HSE gives a Mo interstitial defect (Moᵢ) in Si (charge +1, spin 1/2, about C3v symmetry, nucleus: Si with 4 Si at 2.35 to 2.36 Å, 4.52 Å from the atom with the most spin, mean of 3 alike) (remark: sensitive to the k-mesh; the isotropic part lacks core polarization) an isotropic hyperfine constant a(²⁹Si) of -5.36 MHz and an axial component b of the ²⁹Si hyperfine tensor (A∥ = a + 2b) of -0.30 MHz.

HSE gives In on Si's site in 4H-SiC (space group P63mc) (4H polytype, charge 0, spin 1/2, on the hexagonal site of Si, about C1 symmetry, nucleus: Si with 4 C at 1.85 to 1.89 Å, 1.85 Å from the atom with the most spin) (remark: the isotropic part lacks core polarization) an isotropic hyperfine constant a(²⁹Si) of 19.6 MHz and an axial component b of the ²⁹Si hyperfine tensor (A∥ = a + 2b) of 0.24 MHz.